compound, space group, case, functional, migration energy barrier E_m parallel to the (0 0 1) plane [eV], highest solute-jump saddle-point energy E_sp [eV]
La₂O₃ (lanthana), "P-3m1, trigonal", "vacancy-mediated boron diffusion on the lanthanum sublattice, hexagonal, 3- charge state", HSE06 hybrid DFT, 1.64, 1.53